Computed values

La$_{2}$CoNiN (P4/mmm) by AM05 -> electronic density of states near the Fermi level (within about 0.4 eV) 0.663 states/eV per atom
B2 W$_{0.5}$Mo$_{0.5}$, neutral vacant W site, 32-atom cell by revTPSS -> electronic density of states near the Fermi level (within about 0.4 eV) 0.557 states/eV per atom
Pd13In3 (Amm2), neutral Pd vacancy (site 2 of 7), 32-atom cell by GAM -> electronic density of states near the Fermi level (within about 0.4 eV) 0.791 states/eV per atom
4Ha-NbSe$_{2}$ by HSE06+D3(BJ) -> electronic density of states near the Fermi level (within about 0.4 eV) 0.605 states/eV per atom
TaMoN (P4/nmm) by WC -> electronic density of states near the Fermi level (within about 0.4 eV) 0.243 states/eV per atom
ordered PtSSe$_{0.5}$Te$_{0.5}$ (Cm), neutral vacant S site (site 2 of 4), 36-atom cell by HSE06+D3(BJ) -> electronic density of states near the Fermi level (within about 0.4 eV) 0.154 states/eV per atom
Ba$_{2}$YbReO$_{6}$ (Fm$\bar{3}$m), O-site Cl, 1 in 24 by r²SCAN (remark: doubtful: the run may have ended in a false, metastable or unconverged electronic or spin state) -> electronic density of states near the Fermi level (within about 0.4 eV) 0.891 states/eV per atom
Ti$_{8}$AlC$_{4}$ (I4/m), neutral vacant Ti site (site 2 of 2), 26-atom cell by PBEsol -> electronic density of states near the Fermi level (within about 0.4 eV) 0.671 states/eV per atom
Ta2Mo3 (I4/mmm), neutral Mo-on-Ta antisite, 25-atom cell by SOGGA -> electronic density of states near the Fermi level (within about 0.4 eV) 0.521 states/eV per atom
LaAg3Zn2 (P6/mmm), neutral La vacancy, 36-atom cell by HSE06 -> electronic density of states near the Fermi level (within about 0.4 eV) 0.449 states/eV per atom
Ag$_{2}$CuAl$_{2}$ (R$\bar{3}$m), neutral vacant Al site, 35-atom cell by SOGGA -> electronic density of states near the Fermi level (within about 0.4 eV) 0.326 states/eV per atom
2H-NbS$_{2}$ (P6$_{3}$/mmc), Nb-site Pd, 1 in 8 by SCAN+rVV10 (remark: doubtful: the cells may differ in a second way, such as a distortion that only some of them made, so their differences needn't come from the stated change) -> electronic density of states near the Fermi level (within about 0.4 eV) 0.456 states/eV per atom